Simulation summary

Formula	Space group	System	Theory	Remark	Result
Al₈C₄S₃O	R3m	+1% (0001) biaxial strain	PBEsol	-	strain energy per atom 2.562 meV per atom; average in-plane stress (tensile positive) 2.881 GPa
Zr₃PtS₈	R3̄m	-3% (112̄0) biaxial strain	PBE	doubtful: the gap is so narrow that the bands may be inverted	hole conductivity effective mass (directional harmonic mean) 0.532 m0
SnHfSi₂O₈	Cm	-	WC	-	hole conductivity effective mass (directional harmonic mean) 2.103 m0
Ba₅Fe₄CO₁₃	Pm	-	r²SCAN	-	magnetic moment 0.00 μ_B/atom